DFT results

When ordered InP0.625Sb0.375 in P1 is calculated with HSEsol, the calculated energy separation between the highest filled and lowest empty states is 0.000 eV.

When a Bi(Te) center (site 2 of 2) in ordered ZnS0.75Te0.25 in R3m (1 in every 6 substituted) is calculated with HSE, the calculated energy separation between the highest filled and lowest empty states is 0.000 eV.

When a Ru(Zn) center (site 5 of 8) in ZnS in P3m1 (1 in every 24 substituted) is calculated with HSE, the calculated energy separation between the highest filled and lowest empty states is 0.771 eV, the total magnetic moment per cell is 2 Bohr magnetons and the largest single-site spin moment (m_max) is 1.390 Bohr magnetons.

We ran HSE on an I(Po) center in FrYPo2 in P6_3/mmc (dopant: I, 25%) and found that its calculated energy separation between the highest filled and lowest empty states is 0.000 eV.

We ran MS2 on a v(Ge) (q = 0) center (site 2 of 2) in Ge in P4_2/mnm (simulation box of 48 atoms) and found that its calculated energy separation between the highest filled and lowest empty states is 0.000 eV.

We ran GGA-PBEsol on a Be(Cu) center in stannite Cu2ZnGeTe4 (1 in every 8 substituted) and found that its calculated energy separation between the highest filled and lowest empty states is 0.000 eV.

When YFe4P10Se2 in Imm2 (short dopant–dopant distance) is calculated with BEEF-vdW, the calculated energy separation between the highest filled and lowest empty states is 0.000 eV.

We ran HSE06+D3(BJ) on As substituting for Te in In2TeSe in P-6m2 (12.5% As) and found that its calculated energy separation between the highest filled and lowest empty states is 0.000 eV.

We ran HSE on N substituting for As (site 7 of 8) in In2GaBAs4 in Pm (1 in 16) and found that its calculated energy separation between the highest filled and lowest empty states is 0.056 eV.

We ran GGA-PBEsol on a v(As) (q = 0) center (site 5 of 5) in ordered In0.875Ga0.125As0.625Sb0.375 in Pm (simulation box of 32 atoms) and found that its calculated energy separation between the highest filled and lowest empty states is 0.000 eV.

We ran vdW-DF3-opt1 on a v(Sb) (q = 0) center (next to 4 Al) in In3Al3As4Sb2 in Cm (simulation box of 36 atoms) and found that its calculated energy separation between the highest filled and lowest empty states is 0.000 eV.

We ran LDA on a H(i) (q = 0) center in ordered Cd0.875Hg0.125Se0.875Te0.125 in Cm (simulation box of 32 atoms) and found that its calculated energy separation between the highest filled and lowest empty states is 0.000 eV.